Calculated properties

* CuGeF6 (space group P-1), -0.5% biaxial strain in the (001) plane: HSE maximum first-shell Cu–neighbour separation r_max 1.937 Å
* monoclinic Cu2GeS3 (space group Cc), +1.6% uniaxial strain along [001]: r²SCAN maximum first-shell Cu–neighbour separation r_max 2.305 Å, mean lateral strain ε_lat -0.459 %